Calculated properties

elementary step CH3NH2* → CH3* + NH2* over (Ni,Si)-terminated NiSi(010) indexed with b < a < c | rev-vdW-DF2 (remark: this method missed its lab check) | activation barrier from the adsorbed reactant 1.96 eV | energy of the transition state relative to the gas-phase reactant 0.53 eV
reaction Ru(dmbd)(CO)3* → Ru(CH3C(CH)C(CH2)CH3)(CO)3* + H* on Ru(0001) precovered with 3.8 NH per nm², 1.59 nm² cell, dmbd: 2,3-dimethylbutadiene | rev-vdW-DF2 (remark: this method missed its lab check on clean surfaces' barriers; DFT didn't follow the whole path) | activation barrier from the adsorbed reactant 0.60 eV | energy of the transition state relative to the gas-phase reactant -2.53 eV | energy of the transition state less that on the clean surface, both relative to the gas 0.96 eV
BHOC(CH3)(CHC(CH3)(O))(ads) → BOC(CH3)(CHC(CH3)(O))(ads) + H(ads) on Rh(211) | r2SCAN+rVV10//rev-vdW-DF2 (remark: the same calculation in rev-vdW-DF2 missed its lab check; a bond is so stretched that an adsorbate may be little more than its pieces; the slab's lower magnetic state isn't used) | activation barrier from the adsorbed reactant 0.00 eV
acac ligand detachment from Ir(acac)3* to give Ir(acac)2* + acac* on Ir(111) with O preadsorbed at 5.0 × 10¹⁴ atoms/cm², 1.61 nm² cell, acac: acetylacetonate | r2SCAN+rVV10//rev-vdW-DF2 (remark: the same calculation in rev-vdW-DF2 missed its lab check on clean surfaces' barriers; DFT didn't follow the whole path) | activation barrier from the adsorbed reactant 1.37 eV
O atom transfer from adsorbed OSiO to the Si-terminated (112) surface of tetragonal WSi2, leaving SiO* | RPBE//rev-vdW-DF2 (remark: the surface itself rearranges) | activation barrier from the adsorbed reactant 1.00 eV
CH2CO(a) → CH2(a) + CO(a) at the Si-terminated CoSi2(111) surface | RPBE//rev-vdW-DF2 | activation barrier from the adsorbed reactant 1.02 eV | energy of the transition state relative to the gas-phase reactant 0.10 eV
surface decomposition of SiH3Cl* to SiH3* + Cl* on the Si termination of Mo3Si(110) | optB88-vdW//rev-vdW-DF2 (remark: the same calculation in rev-vdW-DF2 missed its lab check) | activation barrier from the adsorbed reactant 0.24 eV | energy of the transition state relative to the gas-phase reactant -1.19 eV
CO(ads) → C(ads) + O(ads) on TiN(100) with N/Ti termination | r2SCAN+rVV10//rev-vdW-DF2 (remark: the same calculation in rev-vdW-DF2 missed its lab check) | activation barrier from the adsorbed reactant 1.53 eV | energy of the transition state relative to the gas-phase reactant 0.59 eV